{"formula": "cubic rocksalt (B1) GaN with calcium and silicon substituting 4.17% and 4.17% of the cations, respectively", "case": "cell and ions relaxed to zero stress, single Ga₄₄Ca₂Si₂N₄₈ SQS cell", "xc": "DFT (PBEsol)", "remark": "not checked against measurements", "lattice constant a [Å]": 4.239}